First-principles data

| Formula | System | Theory | Remark | Result |
|---|---|---|---|---|
| am-Al2O3 with a surface OH concentration of 7.2 per nm² | C atom (bonded to 3 H and O; C-O 1.44 Å) of intact adsorbed SiPh(OMe)3, coverage 0.45 × 10¹⁴ cm⁻² | PBEsol ΔSCF on r²SCAN+rVV10 geometries | its lab check passed, but had no case like this; one small patch, and a learned potential made the glass; the surface is metastable, as it has a lower form | binding energy E_b of the carbon 1s level with respect to the vacuum level of the surface without adsorbates (calibrated to one measured line) 291.88 eV |
| gas-phase abstraction Co(EtCp)2 + H → Co(cyclo[C(CHCH3)CHCHCHCH])(EtCp) + H2 | - | PBE0-D3(BJ)//ωB97X-D3(BJ) | the same calculation in ωB97M-V missed its lab check on activation energies | ΔH‡(298 K) relative to separated reactants on the triplet surface -1.0 kJ/mol |
| bare Ge(100) p(2×2) surface with tilted dimers | surface Ge atom (bonded to 3 Ge, and to N of the adsorbate; 0.5 Å below the adsorbate-free surface's top heavy atom; one of 2 alike) beside intact adsorbed ZrCp(NMe2)3, coverage 0.78 × 10¹⁴ cm⁻² | r²SCAN+rVV10 | - | shortest Ge–Ge bond length 2.47 Å; d_max(Ge–Ge) 2.59 Å; length of the Ge-N bond to the adsorbed species 2.12 Å |
| initially bare rutile GeO2(110), after adsorbing 0.9 HBr per nm² | 1.07 nm² cell | r²SCAN+rVV10 | sensitive to the slab's thickness | avg. Bader partial charge, added H on 1 O 0.62 e; mean H-O bond length for added H bonded to 1 O 0.986 Å |